| crystal | system | theory | remark | vertical charge transition level above the VBM of amorphous InGaZn4O7 (charge +5 → +4) [eV] | relaxation energy after the vertical transition from charge +5 to +4 [eV] | vertical charge transition level above the VBM of amorphous InGaZn4O7 (charge +4 → +5) [eV] | relaxation energy after the vertical transition from charge +4 to +5 [eV] | ΔQ (+5/+4) [amu^½ Å] |
|---|---|---|---|---|---|---|---|---|
| N on O's site near the interface of amorphous HfO2 on amorphous InGaZn4O7 | 2.8 Å into the amorphous HfO2 from interface 2, at a site bonded to 3 Hf + 1 Zn | hybrid DFT (HSE06) | one site in one model; a metastable level; includes a wider rearrangement of the stack; not converged with the cell's size; this method missed its lab check | 3.29 | 1.38 | 0.39 | 1.52 | 5.0 |